First-principles data

| Compound | Space group | Theory | Net magnetic moment [μB per atom] |
|---|---|---|---|
| Nb2Cu3N3S | No. 1 | r2SCAN+rVV10 | 0.0 |